At the r2SCAN+rVV10 level, the Ba2SiS3F2 (011) surface in Pnma, No. 62 shows an E_surf of 0.51 J m-2.